We ran PBEsol0 on Al3GaNPAs2 (Cm) and found that its calculated band gap is 1.91 eV.

When ErZrBi (P4/nmm) (at 4.5 GPa) is calculated with DFT-r2SCAN, the calculated band gap is 0.00 eV.

When MgCd3S4 (R-3m) is calculated with DFT-HSE06, the calculated band gap is 1.68 eV.

When tetragonal PtTi (P4/nmm, no. 129) is calculated with DFT-r2SCAN, the calculated band gap is 0.00 eV.

We ran DFT-PBEsol on SrMgHg2In2 (P-3m1) (on the lattice of SrMgAg2In2) and found that its calculated band gap is 0.00 eV.

We ran DFT-HSE06 on orthorhombic AlCoNO (Pmc21, no. 26) (remark: not the ground state) and found that its calculated band gap is 3.01 eV.

When SnNb2O6 (C2/c) (-3.6% uniaxial strain along [100], other dimensions held) is calculated with DFT-HSE06, the calculated band gap is 2.35 eV. As measured, unstrained SnNb2O6 (C2/c) has an optical gap of 2.3 eV (powder, diffuse reflectance).

We ran DFT-r2SCAN on tetragonal LaNaK2F6 (I4/m, no. 87) and found that its calculated band gap is 7.06 eV.

When orthorhombic Ni3CoZr2Ge3 (Amm2, no. 38) is calculated with DFT-HSE06, the calculated band gap is 0.00 eV.

We ran DFT-r2SCAN on cubic NbTaCaBaO6 (F-43m, no. 216) (uniaxial strain ∥ [001]: +2%) and found that its calculated band gap is 0.00 eV.

We ran DFT-PBEsol on orthorhombic Mg2PbO3 (Immm, no. 71) and found that its calculated band gap is 1.76 eV.

We ran GAM on tetragonal AlScZnTe4 (I-4, no. 82) and found that its calculated band gap is 1.43 eV.

We ran WC on Hf5ZrSe8 (P1) and found that its calculated band gap is 0.00 eV.

We ran DFT-HSE06 on RbOsF6 (R-3m) and found that its calculated band gap is 3.60 eV.

When TaIrCuAl5 (P3m1) is calculated with MS2, the calculated band gap is 0.00 eV.

We ran DFT (LDA) on hexagonal Al3NiCuIrY3 (P-62m, no. 189) and found that its calculated band gap is 0.00 eV.